DFT results

- SrMgAg (P4/nmm, no. 129): GGA-PBEsol second-order elastic constant C33 46.63 GPa, second-order elastic constant C44 18.90 GPa, Poisson's ratio (Hill) 0.305, longitudinal sound velocity v_l (polycrystalline) 3.497 km/s, aggregate shear-wave velocity V_S 1.851 km/s, Θ_D (elastic) 204.1 K
- Cu2CrS4 (P-42m, no. 111), 2D sheet, 3-layer-thick film: HSE calculated min. direct gap 1.394 eV
- TaPt2SSe5 (P3m1), neutral Se vacancy (site 5 of 5), 36-atom cell, from the pure elements: PET-OMAD-S (machine-learned potential) (remark: doubtful: it includes the strain energy of another functional's geometry) formation energy E_f 1.82 eV
- MnVP2O8F2 (P-1, no. 2), neutral fluorine vacancy, 28-atom supercell: r²SCAN net μ_spin per cell 9 μ_B, maximum spin magnetic moment on a single atom 3.426 μ_B
- (100) ordered Ga0.6Al0.4P0.6Sb0.4 surface (Imm2, no. 44), 6.1 Å slab: HSE average nearest-neighbor distance ⟨d_NN⟩ 2.407 Å, extent of the slab's atomic coordinates along the surface normal 4.919 Å, minimum nearest-neighbour distance 2.326 Å
- (010) ordered BaSe0.5Te0.5 surface (Pmmn, no. 59), 6.8 Å slab: LDA (remark: doubtful: it includes the strain energy of another functional's geometry) specific surface energy 0.38 J/m^2
- (101) Ta2VMo3 surface (P4/mmm, no. 123), 6.0 Å slab: HSEsol (remark: doubtful: it includes the strain energy of another functional's geometry) specific surface energy 3.58 J/m^2
- Sr4Bi2O (P21/m, no. 11), neutral strontium vacancy (site 2 of 3), 28-atom supercell: DD-PBE0 calculated largest energy gap near the Fermi level 0.802 eV, calculated highest occupied to lowest unoccupied eigenvalue gap 0.802 eV
- monoclinic aluminium niobate (C2/m, no. 12): HSE calculated bandgap 5.23 eV
- Sr2Cu2SSeF2 (P4mm, no. 99), manganese replacing copper, site fraction 1/8: r2SCAN+rVV10 net μ_spin per cell 4.074 μ_B, maximum spin magnetic moment on a single atom 3.627 μ_B
- MnFeSi (P3m1, no. 156), neutral manganese vacancy (8-fold site), 36-atom supercell: PBEsol+DMFT (remark: not the ground state) long-time d-shell moment in the paramagnet (maximum over sites) 2.549 μ_B, maximum equal-time d-shell moment 2.943 μ_B
- (010) R-niobia surface (C2/m, no. 12), 3.8 Å slab: r²SCAN specific surface energy 0.66 J/m^2